Simulation summary

formula; symmetry; functional; result
PuP4O12; C2/m, #12; r2SCAN+U; "Bader partial charge averaged over Pu sites 2.84 e; Bader partial charge averaged over P sites 3.90 e; Bader partial charge averaged over O sites -1.54 e"
Ti4SiB; P4/mcc, #124; r²SCAN; formation enthalpy -0.56 eV per atom
Sc5Si6; Cmmm; r²SCAN; "modulus of rigidity 69.5 GPa; elastic modulus 171 GPa; Poisson ratio 0.23; mass density 3.34 g/cc; bulk modulus of elasticity 105 GPa; universal anisotropy 0.62"
AgNiSe2; P6_3/mmc, #194; r²SCAN; "abs. cross section per particle volume (small sphere in water, 400–700 nm) 16 μm²/μm³; abs. cross section per particle volume (small sphere in water, 700–1350 nm) 8.9 μm²/μm³"